Computed values

With DD-PBE0 on HSE06 geometries, we obtain for the In_Si–Al_Si pair in diamond cubic Si (charge -1, spin 1/2, about C3v symmetry, nucleus: Si with 3 Si at 2.34 to 2.35 Å and 1 Al at 2.39 Å, 2.39 Å from the atom with the most spin, mean of 3 alike) (remark: the isotropic part lacks core polarization) a ²⁹Si Fermi contact term of -5.93 MHz and an axial component b of the ²⁹Si hyperfine tensor (A∥ = a + 2b) of -2.38 MHz.